DFT results

| Formula | Symmetry | Method | Remark | Result |
|---|---|---|---|---|
| monoclinic LiCoF4 | P2_1/c, #14 | DFT (PBE) | not the ground state | shortest center-to-vertex distance in the F coordination polyhedron 1.840 Å; maximum first-shell F–neighbour separation r_max 2.021 Å |
| tetragonal CuZnO2 | P-4m2, #115 | SevenNet-l3i5 (machine-learned potential) | - | V/N 12 Å^3/atom |